Calculated properties

At the LAK on r2SCAN geometries level, an O atom (neighbours Ga at 1.83 Å (which has 4 O), Zn at 1.90 Å (4 O), Ga at 1.96 Å (3 O); 2.8 Å from the defect) at interstitial H (charge -1; as H on metal; nearest metals Ga at 1.5 Å, Ga at 3.6 Å, Ga at 3.6 Å and Zn at 3.9 Å) in InGaZnO4 (amorphous, low density, 4.75 g/cm³) (remark: such values missed their lab check; a learned potential made the glass; usually not the lowest form at this charge) shows a quadrupole coupling C_Q of ¹⁷O of 5.32 MHz and a field-gradient asymmetry η of 0.48.